DFT results

At the DFT (r2SCAN) level, Y₄Ge₇ in No. 20 shows a Drude plasma frequency of 2.47 eV, a √⟨v_F²⟩ of 4.15 ×10⁵ m/s, a bulk resistivity × electron mean free path of 36.3 ×10⁻¹⁶ Ω m², a plasma frequency along the direction where it is lowest of 2.36 eV, a largest principal value of ωp of 2.62 eV and a resistivity scaling figure of merit ρλ for the best axis of 32.8 ×10⁻¹⁶ Ω m².
At the DFT (r2SCAN) level, BiFeOTe₂ in No. 1 shows a single-crystal elastic constant C45 of 2.3 GPa, a single-crystal elastic constant C46 of -2.5 GPa and a single-crystal elastic constant C56 of -0.5 GPa.
At the r²SCAN+rVV10 level, KLiBaCl4 in P21/m shows a cell volume per atom of 26 A^3/atom.
At the r²SCAN+rVV10 level, Ca4As2Se in Fd-3m shows a bulk elastic modulus of 38 GPa.
According to r²SCAN+rVV10, Ba₂AuAt in No. 166 has a DOS at the Fermi level of 0.25 per eV per atom.
According to DFT (r2SCAN), Ag4BiP10 in R3m has a ρλ figure of merit along the worst transport axis of 96.8 ×10⁻¹⁶ Ω m².
According to DFT (r2SCAN), 3R-copper indium oxide has an EFG Vzz (Cu) of -8.62 ×10²¹ V/m², a copper electric field gradient (EFG) asymmetry parameter of 0.00, a Cu NQCC (absolute value) of 45.9 MHz, a highest NQR transition frequency for Cu of 22.9 MHz, an EFG Vzz (In) of 7.78 ×10²¹ V/m² and an indium electric field gradient (EFG) asymmetry parameter of 0.00.
According to DFT (r2SCAN), MgTa₃Ru₄ in No. 139 has a 5d-projected electron count per Ta site in the occupied bands of 3.8, a DOS-weighted average of E − EF over occupied Ta 5d states of -3.80 eV, a 4d-projected electron count per Ru site in the occupied bands of 7.4 and a DOS-weighted average of E − EF over occupied Ru 4d states of -3.55 eV.